Computed values

| crystal | space group | functional | remark | mixing energy relative to AlAs and AlSb in the Pa3̄ structure [meV/atom] |
|---|---|---|---|---|
| Al₄Sb₃As | P2₁ | HSE06 | doubtful: it includes the strain energy of another functional's geometry | 19.05 |